When the first intermediate in the aqueous cleavage of the B-O bond of B(OH)2-OSi(OH)3 (a cluster model of borosilicate glass) by acid hydrolysis with H3O⁺ (3 further explicit waters, etchant at 1 mol/L, associative path; at this point: adduct) is calculated with B3LYP-D4/C-PCM, the B–O(leaving group) distance is 1.428 Å. When the second intermediate in the aqueous cleavage of the B-O bond of B(OH)2-OB(OH)2 (a cluster model of B2O3) by acid hydrolysis with H3O⁺ (3 further explicit waters, etchant at 1 mol/L, associative path; at this point: adduct) is calculated with B3LYP-D4/C-PCM, the B–O(leaving group) distance is 1.563 Å.